First-principles data

Calculations on HfSSe [P3m1] with DFT-PBEsol yield a calculated smallest direct gap of 1.507 eV.
Calculations on VAl₃O₆ [R3] (+2% biaxial strain in the (0001) plane) with DFT-PBE yield a lattice constant a of 4.986 Å, a lattice constant c of 13.14 Å, a density of 4.014 g/cm³, a mean distance to the nearest neighbour of 1.909 Å, a shortest distance from O to its first shell of neighbours of 1.879 Å and a longest distance from O to its first shell of neighbours of 2.092 Å.
Measurements on HfO2 (phase not stated) find a band gap of 6.0 eV (gate dielectric). Calculations on HfO2 [P-3m1] with DFT (LDA) yield a calculated band gap of 4.42 eV.
Calculations on YGdCuO₄ [Cmcm] with DFT-r2SCAN yield a density of states within about 0.4 eV of the Fermi level of 0.107 states/eV per atom, a spin polarisation near the Fermi level of 0.93 % and a largest spin moment on one atom of 6.838 μB.
With PET-OMat-S (machine-learned potential), we obtain for Pb6S3Se2Te [P2/m] (-1% uniaxial strain along [100]) a volume of 29.4 Å³ per atom.
With PBE+D3(BJ), we obtain for TaMo2ReS8 [Pmm2] (-1% biaxial strain in the (010) plane) a hole mass (harmonic mean over directions) of 0.769 m_e, an energy relative to the unstrained cell of 3.360 meV/atom and a mean in-plane stress, positive in tension of -2.932 GPa.
With DFT-HSE06, we obtain for a freestanding sheet of GeCrTe₃ (+3.2% biaxial strain in its plane) a largest spin moment on one atom of 3.424 μB.
With DFT-PBE, we obtain for V₂H [I4₁/amd] (-2% biaxial strain in the (100) plane) a density of states within about 0.4 eV of the Fermi level of 0.680 states/eV per atom, an energy relative to the unstrained cell of 9.290 meV/atom and a mean in-plane stress, positive in tension of -7.602 GPa.
With DFT-PBEsol, we obtain for ordered GeSe₀.₃₇₅Te₀.₆₂₅ [Cm] (+3% biaxial strain in the (001) plane) an energy relative to the unstrained cell of 9.259 meV/atom and a mean in-plane stress, positive in tension of 2.037 GPa.
With DFT-r2SCAN, we obtain for MgCdZnO3 [P3m1] a formation energy of -1.85 eV per atom.
Calculations on In4GaAlSb6 [Cm] (+2% uniaxial strain along [100]) with DFT-PBEsol yield a longest distance from Al to its first shell of neighbours of 2.723 Å and a mean transverse strain of -0.652 %.
With DFT-PBE, we obtain for Fe6Al2C [P4/mmm] a volume of 11.2 Å³ per atom.
With DFT-PBEsol, we obtain for a freestanding sheet of In₆Se₅S (-2.4% biaxial strain in its plane) an energy relative to the unstrained cell of 9.312 meV/atom and a mean in-plane stress, positive in tension of -1.899 N/m.
Calculations on Mo₄FeCoB₄ [P4/m] (+2% biaxial strain in the (110) plane) with DFT-PBE yield a lattice constant c of 3.247 Å, a density of 8.413 g/cm³, a mean distance to the nearest neighbour of 2.130 Å, a shortest distance from Co to its first shell of neighbours of 2.264 Å, a longest distance from Co to its first shell of neighbours of 2.317 Å and a strain normal to the (110) plane of -1.391 %.
With DFT-PBEsol, we obtain for LiMgAuSn [F4̄3m] an elastic constant C44 of 43.89 GPa and a Poisson's ratio (Hill average) of 0.373.
With DFT (LDA), we obtain for CoNi₂Si₆ [Immm] (-0.5% biaxial strain in the (001) plane) a density of states within about 0.2 eV of the Fermi level of 0.139 states/eV per atom, an energy relative to the unstrained cell of 0.732 meV/atom and a mean in-plane stress, positive in tension of -1.746 GPa.
Calculations on Ba₂CaTi₃O₉ [P4/mmm] with DFT (LDA) (remark: doubtful) yield a hole mass (harmonic mean over directions) of 1.196 m_e.
With PET-OMAD-S (machine-learned potential), we obtain for SbGaAs2 [Pm] a lowest optical phonon at the zone centre (negative if imaginary) of 21.61 cm⁻¹.
With PET-MAD-S 1.6 (machine-learned potential), we obtain for ordered Hf₀.₇₅Zr₀.₂₅O₂ [I4̄2m] (+3% uniaxial strain along [001]) a volume of 11.4 Å³ per atom.
With PET-OMat-S (machine-learned potential), we obtain for cubic K₃Bi [Fm3̄m] a shear modulus (Hill average) of 5.91 GPa, a Young's modulus (Hill average) of 15.20 GPa, an elastic constant C11 of 14.76 GPa, an elastic constant C12 of 10.29 GPa, an elastic constant C44 of 11.08 GPa and a Poisson's ratio (Hill average) of 0.285.
Calculations on InAlO3 [R3c] with DFT-PBE yield a shear modulus (Hill average) of 94.38 GPa, a Young's modulus (Hill average) of 238.4 GPa, an elastic constant C11 of 351.5 GPa, an elastic constant C12 of 142.9 GPa and an elastic constant C13 of 81.36 GPa.
Calculations on rock-salt SnSb [Fm3̄m] with DFT-PBEsol yield a density of states within about 0.2 eV of the Fermi level of 0.474 states/eV per atom and a mean Fermi velocity of 13.11 10⁵ m/s.
Calculations on Zn₆WTeN₈ [Pm] with LAK yield a volume of 12.9 Å³ per atom.
In experiments on Fe2O3 (R-3c), the ordered moment is 4.9 μB (α, for Fe). Calculations on alpha-Fe₂O₃ with TPSS (remark: doubtful: the run may have ended in a false, metastable or unconverged electronic or spin state) yield a hole mass (harmonic mean over directions) of 1.400 m_e and a largest spin moment on one atom of 3.617 μB.